Calculated properties

rev-vdW-DF2 predicts that Pt on Mo's site beside an adatom of H in free-standing monolayer 2H-MoS2 (remark: a lower bound, as the guest's own compounds aren't counted; not checked against measurements) has a formation energy when neutral (Mo-rich, with Pt from fcc Pt and H from H2 gas) of 4.41 eV and a formation energy when neutral (S-rich, with Pt from fcc Pt and H from H2 gas) of 1.73 eV.

rev-vdW-DF2 predicts that Cr_W+V_Se defect complex in free-standing 2H-WSe₂ single layer (remark: its spin or shape changed in this method; not checked against measurements) has a formation energy when neutral (from bcc Cr, bcc W and solid Se) of 3.08 eV.

rev-vdW-DF2 predicts that Ge substitutional at the S site of freestanding single-layer 2H-WS₂ (remark: a lower bound, as the guest's own compounds aren't counted; not checked against measurements) has a neutral dopant formation energy in W-rich conditions with diamond-structure Ge as the dopant reference of 2.25 eV and a neutral dopant formation energy in S-rich conditions with diamond-structure Ge as the dopant reference of 3.50 eV.

rev-vdW-DF2 predicts that S substitutional at the Se site of freestanding single-layer 2H-MoSe₂ (remark: a lower bound, as the guest's own compounds aren't counted; not checked against measurements) has a formation enthalpy of the neutral defect, ΔH_f(q = 0), Mo-rich, S chemical potential set by α-S of -1.34 eV and a formation enthalpy of the neutral defect, ΔH_f(q = 0), Se-rich, S chemical potential set by α-S of -0.42 eV.

r2SCAN+rVV10 predicts that O_S defect in a free-standing 1T-SnS₂ monolayer (remark: not checked against measurements) has a charge-neutral formation energy with respect to O₂ gas and α-sulfur of -1.51 eV.

HSE06 gives W_Mo+V_Te defect complex in free-standing 2H-MoTe₂ single layer (remark: a lower bound, as the guest's own compounds aren't counted; not checked against measurements) an E_f (q = 0, Mo-rich, μ_W = μ(bcc W)) of 2.69 eV and an E_f (q = 0, Te-rich, μ_W = μ(bcc W)) of 2.19 eV.

r2SCAN+rVV10 gives W-for-N substitution in a suspended h-BN monolayer (remark: depends on the cell's size; a lower bound, as the guest's own compounds aren't counted; not checked against measurements) an E_f (q = 0, B-rich, μ_W = μ(bcc W)) of 8.93 eV and an E_f (q = 0, N-rich, μ_W = μ(bcc W)) of 11.61 eV.

rev-vdW-DF2 predicts that SH at the Se site of a free-standing CdI2-type (1T) PtSe₂ monolayer (remark: not checked against measurements) has a formation energy when neutral (from α-S, H2 gas and solid Se) of 0.70 eV.

r2SCAN+rVV10 predicts that Ag on Pt's site in free-standing monolayer 1T-PtS2 (remark: a lower bound, as the guest's own compounds aren't counted; not checked against measurements) has a formation energy of the neutral defect under Pt-rich conditions, with μ_Ag referenced to fcc Ag of 2.80 eV and a formation energy of the neutral defect under S-rich conditions, with μ_Ag referenced to fcc Ag of 1.70 eV.